the reaction Cu(Cp)* + H* → Cu* + CpH* on Cu(111) | harmonic transition-state theory on rev-vdW-DF2 (remark: this method missed its lab check on barriers; only an estimate, as no saddle converged) | log10 of the forward rate constant in s⁻¹ at 200 °C, per site at unit coverages: 0.5 | log10 of the forward rate constant in s⁻¹ at 300 °C, per site at unit coverages: 2.8 | log10 of the forward rate constant in s⁻¹ at 400 °C, per site at unit coverages: 4.4 | log₁₀(k_−1/s⁻¹), reverse step, per site with θ = 1 for each reacting adsorbate, T = 300 °C: 8.6
Cl-transfer step from adsorbed BHCl2 to the Co(0001) surface, BHCl2* → BHCl* + Cl* | harmonic transition-state theory on RPBE//rev-vdW-DF2 | log10 of the forward rate constant in s⁻¹ at 200 °C: 11.2 | log10 of the forward rate constant in s⁻¹ at 300 °C: 11.5 | log10 of the forward rate constant in s⁻¹ at 400 °C: 11.7 | log₁₀(k_−1/s⁻¹), reverse step, per site with θ = 1 for each reacting adsorbate, T = 300 °C: 5.4 | log10 of the reactive sticking probability at 300 °C: -0.9
the reaction MoCl5* + Si* → MoCl4* + SiCl* on Si-terminated hexagonal MoSi2(10-11) | harmonic transition-state theory on optB88-vdW//rev-vdW-DF2 (remark: the same calculation in rev-vdW-DF2 missed its lab check on barriers; the surface itself rearranges) | log10 of the forward rate constant in s⁻¹ at 200 °C, per site at unit coverages: 1.3 | log10 of the forward rate constant in s⁻¹ at 300 °C, per site at unit coverages: 3.4 | log10 of the forward rate constant in s⁻¹ at 400 °C, per site at unit coverages: 4.8 | log₁₀(k_−1/s⁻¹), reverse step, per site with θ = 1 for each reacting adsorbate, T = 300 °C: -1.2
reaction cyclo[CH2CHCHCHCHCH]* → C6H6* + H* on Si-terminated tetragonal WSi2(112) | harmonic transition-state theory on r2SCAN+rVV10//rev-vdW-DF2 (remark: the same calculation in rev-vdW-DF2 missed its lab check on barriers) | log10 of the forward rate constant in s⁻¹ at 200 °C: 6.7 | log10 of the forward rate constant in s⁻¹ at 300 °C: 8.1 | log10 of the forward rate constant in s⁻¹ at 400 °C: 9.1 | log₁₀(k_−1/s⁻¹), reverse step, per site with θ = 1 for each reacting adsorbate, T = 300 °C: 3.9
the reaction CH3CH2C* → CH3CHC* + H* on Al-terminated Al3Ti(110) | harmonic transition-state theory on optB88-vdW//rev-vdW-DF2 (remark: the same calculation in rev-vdW-DF2 missed its lab check on barriers) | log10 of the forward rate constant in s⁻¹ at 200 °C: 7.4 | log10 of the forward rate constant in s⁻¹ at 300 °C: 8.3 | log10 of the forward rate constant in s⁻¹ at 400 °C: 8.9 | log₁₀(k_−1/s⁻¹), reverse step, per site with θ = 1 for each reacting adsorbate, T = 300 °C: 10.0
reaction Ru(tmm)(CO)* → Ru(tmm)* + CO* on Al-terminated RuAl(100), tmm: trimethylenemethane | harmonic transition-state theory on rev-vdW-DF2 (remark: this method missed its lab check on barriers) | log10 of the forward rate constant in s⁻¹ at 200 °C: -3.1 | log10 of the forward rate constant in s⁻¹ at 300 °C: -0.4 | log10 of the forward rate constant in s⁻¹ at 400 °C: 1.6 | log₁₀(k_−1/s⁻¹), reverse step, per site with θ = 1 for each reacting adsorbate, T = 300 °C: 10.6
reaction Ru(EtCp)* → Ru* + (EtCp)* on Ru(10-11) | harmonic transition-state theory on rev-vdW-DF2 (remark: this method missed its lab check on barriers; an earlier saddle may be higher; only an estimate, as no saddle converged) | log10 of the forward rate constant in s⁻¹ at 200 °C: 0.7 | log10 of the forward rate constant in s⁻¹ at 300 °C: 2.8 | log10 of the forward rate constant in s⁻¹ at 400 °C: 4.3 | log₁₀(k_−1/s⁻¹), reverse step, per site with θ = 1 for each reacting adsorbate, T = 300 °C: 1.7
H-transfer step from adsorbed SiHBr3 to the W(110) surface, SiHBr3* → SiBr3* + H* | harmonic transition-state theory on optB88-vdW//rev-vdW-DF2 (remark: the same calculation in rev-vdW-DF2 missed its lab check on barriers; it probably has a faster way to split; the saddle is mainly another motion than the bond's breaking) | log10 of the forward rate constant in s⁻¹ at 200 °C: 10.4 | log10 of the forward rate constant in s⁻¹ at 300 °C: 10.7 | log10 of the forward rate constant in s⁻¹ at 400 °C: 10.9 | log₁₀(k_−1/s⁻¹), reverse step, per site with θ = 1 for each reacting adsorbate, T = 300 °C: -7.6 | log10 of the reactive sticking probability at 300 °C: 0.0
cyclo[C(CH2CH3)CH2CH2CH2CH]* → cyclo[C(CH2CH3)CH2CH2CHCH]* + H* on Rh(111) | harmonic transition-state theory on rev-vdW-DF2 (remark: this method missed its lab check on barriers) | log10 of the forward rate constant in s⁻¹ at 200 °C: 10.9 | log10 of the forward rate constant in s⁻¹ at 300 °C: 11.3 | log10 of the forward rate constant in s⁻¹ at 400 °C: 11.6 | log₁₀(k_−1/s⁻¹), reverse step, per site with θ = 1 for each reacting adsorbate, T = 300 °C: 6.6 | log10 of the reactive sticking probability at 300 °C: 0.0
reaction cyclo[CH2CH2CH2CH2CH2CH]* → cyclo[CH2CH2CH2CH2CHCH]* + H* on Si-terminated C49-TiSi2(021) (axes a < c < b) | harmonic transition-state theory on RPBE//rev-vdW-DF2 | log10 of the forward rate constant in s⁻¹ at 200 °C: -0.4 | log10 of the forward rate constant in s⁻¹ at 300 °C: 2.0 | log10 of the forward rate constant in s⁻¹ at 400 °C: 3.7 | log₁₀(k_−1/s⁻¹), reverse step, per site with θ = 1 for each reacting adsorbate, T = 300 °C: 3.5
H-transfer step from adsorbed CH3CHCH2 to the Ir(111) surface, CH3CHCH2* → CH3CHCH* + H* | harmonic transition-state theory on optB88-vdW//rev-vdW-DF2 (remark: the same calculation in rev-vdW-DF2 missed its lab check on barriers) | log10 of the forward rate constant in s⁻¹ at 200 °C: 9.9 | log10 of the forward rate constant in s⁻¹ at 300 °C: 10.4 | log10 of the forward rate constant in s⁻¹ at 400 °C: 10.7 | log₁₀(k_−1/s⁻¹), reverse step, per site with θ = 1 for each reacting adsorbate, T = 300 °C: 8.2 | log10 of the reactive sticking probability at 300 °C: 0.0
reaction Al(CH3CH(CH2)CH3)3Cl* → Al(CH3CH(CH2)CH3)2Cl* + CH3CH(CH2)CH3* on Al-terminated γ-TiAl(110) | harmonic transition-state theory on optB88-vdW//rev-vdW-DF2 (remark: the same calculation in rev-vdW-DF2 missed its lab check on barriers; only an estimate, as no saddle converged) | log10 of the forward rate constant in s⁻¹ at 200 °C: 9.2 | log10 of the forward rate constant in s⁻¹ at 300 °C: 9.9 | log10 of the forward rate constant in s⁻¹ at 400 °C: 10.4 | log₁₀(k_−1/s⁻¹), reverse step, per site with θ = 1 for each reacting adsorbate, T = 300 °C: 8.1
hydrogen transfer from adsorbed CHNH to the Si-terminated TiSi(210) surface (b < c < a setting) to form adsorbed HCN | harmonic transition-state theory on RPBE//rev-vdW-DF2 | log10 of the forward rate constant in s⁻¹ at 200 °C: 0.9 | log10 of the forward rate constant in s⁻¹ at 300 °C: 3.1 | log10 of the forward rate constant in s⁻¹ at 400 °C: 4.7 | log₁₀(k_−1/s⁻¹), reverse step, per site with θ = 1 for each reacting adsorbate, T = 300 °C: 3.9
reaction Mo(N(CH3)2)2N* → Mo(N(CH3)2)N* + N(CH3)2* on Mo/N-terminated β-Mo2N(001) | harmonic transition-state theory on optB88-vdW//rev-vdW-DF2 (remark: the same calculation in rev-vdW-DF2 missed its lab check on barriers) | log10 of the forward rate constant in s⁻¹ at 200 °C: -2.1 | log10 of the forward rate constant in s⁻¹ at 300 °C: 0.7 | log10 of the forward rate constant in s⁻¹ at 400 °C: 2.6 | log₁₀(k_−1/s⁻¹), reverse step, per site with θ = 1 for each reacting adsorbate, T = 300 °C: 5.9
scission of SiCl2F* into SiClF* and Cl* on the (011) face of IrSi terminated by Si (axes b < a < c) | harmonic transition-state theory on r2SCAN+rVV10//rev-vdW-DF2 (remark: the same calculation in rev-vdW-DF2 missed its lab check on barriers) | log10 of the forward rate constant in s⁻¹ at 200 °C: 12.6 | log10 of the forward rate constant in s⁻¹ at 300 °C: 12.6 | log10 of the forward rate constant in s⁻¹ at 400 °C: 12.6 | log₁₀(k_−1/s⁻¹), reverse step, per site with θ = 1 for each reacting adsorbate, T = 300 °C: 6.5
decomposition of surface-bound SiI to I* and Si* on Si-terminated NbSi2 (10-12) | harmonic transition-state theory on r2SCAN+rVV10//rev-vdW-DF2 (remark: the same calculation in rev-vdW-DF2 missed its lab check on barriers; a pose with a barely broken bond is lower; the saddle is mainly another motion than the bond's breaking) | log10 of the forward rate constant in s⁻¹ at 200 °C: 6.9 | log10 of the forward rate constant in s⁻¹ at 300 °C: 7.9 | log10 of the forward rate constant in s⁻¹ at 400 °C: 8.5
the reaction Mo(CH2CHCH2)(CO)* → Mo(CO)* + CH2CHCH2* on Mo(321) | harmonic transition-state theory on RPBE//rev-vdW-DF2 | log10 of the forward rate constant in s⁻¹ at 200 °C: 4.7 | log10 of the forward rate constant in s⁻¹ at 300 °C: 6.0 | log10 of the forward rate constant in s⁻¹ at 400 °C: 7.0 | log₁₀(k_−1/s⁻¹), reverse step, per site with θ = 1 for each reacting adsorbate, T = 300 °C: 7.3
the reaction C2H2* → CHC* + H* on Al/Sc-terminated Al3Sc(111) | harmonic transition-state theory on RPBE//rev-vdW-DF2 | log10 of the forward rate constant in s⁻¹ at 200 °C: -1.3 | log10 of the forward rate constant in s⁻¹ at 300 °C: 1.3 | log10 of the forward rate constant in s⁻¹ at 400 °C: 3.1 | log₁₀(k_−1/s⁻¹), reverse step, per site with θ = 1 for each reacting adsorbate, T = 300 °C: 5.4 | log10 of the reactive sticking probability at 300 °C: -0.9
reaction Ti(NH2)CpCl2* → Ti(HCl)Cp(NH)Cl* on N/Ti-terminated TiN(100) | harmonic transition-state theory on rev-vdW-DF2 (remark: this method missed its lab check on barriers; no saddle, and the path may rise further) | log10 of the forward rate constant in s⁻¹ at 200 °C: -27.7 | log10 of the forward rate constant in s⁻¹ at 300 °C: -20.0 | log10 of the forward rate constant in s⁻¹ at 400 °C: -14.5
the reaction cyclo[C(CH2CH3)(Si)CHCHCHCH]* → (EtCp)* + Si* on Ni/Si-terminated NiSi(010) (axes b < a < c) | harmonic transition-state theory on RPBE//rev-vdW-DF2 | log10 of the forward rate constant in s⁻¹ at 200 °C: 9.1 | log10 of the forward rate constant in s⁻¹ at 300 °C: 9.9 | log10 of the forward rate constant in s⁻¹ at 400 °C: 10.5 | log₁₀(k_−1/s⁻¹), reverse step, per site with θ = 1 for each reacting adsorbate, T = 300 °C: 6.0
H2* → 2 H* on Ni(111) | harmonic transition-state theory on rev-vdW-DF2 (remark: this method missed its lab check on barriers; it probably has a faster way to split) | log10 of the forward rate constant in s⁻¹ at 200 °C: 13.0 | log10 of the forward rate constant in s⁻¹ at 300 °C: 13.1 | log10 of the forward rate constant in s⁻¹ at 400 °C: 13.1 | log₁₀(k_−1/s⁻¹), reverse step, per site with θ = 1 for each reacting adsorbate, T = 300 °C: 6.9 | log10 of the reactive sticking probability at 300 °C: -0.1
elementary step *Ni(tmeda)Cl2 + *AlH(CH3)2 → *Ni(tmeda)Cl + *AlH(CH3)2Cl on NiAl(110) (Al/Ni-terminated), tmeda: tetramethylethylenediamine | harmonic transition-state theory on optB88-vdW//rev-vdW-DF2 (remark: the same calculation in rev-vdW-DF2 missed its lab check on barriers; only an estimate, as no saddle converged; further bonds break past the saddle) | log10 of the forward rate constant in s⁻¹ at 200 °C, per site at unit coverages: 7.8 | log10 of the forward rate constant in s⁻¹ at 300 °C, per site at unit coverages: 8.4 | log10 of the forward rate constant in s⁻¹ at 400 °C, per site at unit coverages: 8.9 | log₁₀(k_−1/s⁻¹), reverse step, per site with θ = 1 for each reacting adsorbate, T = 300 °C: 3.1
CH3CC(a) → CH2CC(a) + H(a) on IrAl(110)-Al/Ir | harmonic transition-state theory on r2SCAN+rVV10//rev-vdW-DF2 (remark: the same calculation in rev-vdW-DF2 missed its lab check on barriers) | log10 of the forward rate constant in s⁻¹ at 200 °C: 3.2 | log10 of the forward rate constant in s⁻¹ at 300 °C: 4.9 | log10 of the forward rate constant in s⁻¹ at 400 °C: 6.1 | log₁₀(k_−1/s⁻¹), reverse step, per site with θ = 1 for each reacting adsorbate, T = 300 °C: 3.9
NH3(a) → NH2(a) + H(a) on RhAl(110)-Al/Rh | harmonic transition-state theory on r2SCAN+rVV10//rev-vdW-DF2 (remark: the same calculation in rev-vdW-DF2 missed its lab check on barriers) | log10 of the forward rate constant in s⁻¹ at 200 °C: 1.2 | log10 of the forward rate constant in s⁻¹ at 300 °C: 3.2 | log10 of the forward rate constant in s⁻¹ at 400 °C: 4.6 | log₁₀(k_−1/s⁻¹), reverse step, per site with θ = 1 for each reacting adsorbate, T = 300 °C: 1.4 | log10 of the reactive sticking probability at 300 °C: -4.0